Calculated properties

r2SCAN gives AlPt2Ta in P4/mmm, #123 a volume of 15.2 Å³/atom.
r2SCAN+rVV10 gives Sr2ZnBi2 in Ibam a shear modulus of 20.2 GPa, a Young's modulus of 51.4 GPa, a Poisson ratio of 0.27, a density of 6.60 g/cm³, a hydrostatic bulk modulus of 37.1 GPa and a universal anisotropy index of 0.28.
r2SCAN gives In3Mg3Sn2 in Pmmm, #47 a colour CIELAB (L*) of 92, a colour CIELAB (a*) of 0.00, a colour CIELAB (b*) of -1 and a colour CIELAB (C*) of 1.
r2SCAN+rVV10 predicts that CoFr2Se2 in Ibam, #72 has a distance to the next valence band of its spin of 0.00 eV.
r2SCAN predicts that MoNb2Ru in P4/mmm, #123 has a permittivity at 633 nm (ε1) of -7.6 and a permittivity at 633 nm (ε2) of 43.
r2SCAN+rVV10 gives BiSb3Te2Y6 in C2/m, #12 a states at the Fermi level of 0.32 per eV per atom.
r2SCAN gives Bi4La3Ni3 in I-43d, #220 a unscreened plasma energy of free electrons of 1.39 eV, a lowest plasmon of 13.03 eV, a sunlight absorbed by an opaque piece of 54 %, a daylight through a 10 nm film of 26 % and a mean interband ε2 from 800 to 2500 nm of 20.
r2SCAN gives AgAuTe2 in P4/mmm, #123 a states at the Fermi level per eV per atom of its element (Ag 4d) of 0.16, a states at the Fermi level per eV per atom of its element (Au 5d) of 0.17, a states at the Fermi level per eV per atom of its element (Te 5s) of 0.014 and a states at the Fermi level per eV per atom of its element (Te 5p) of 0.71.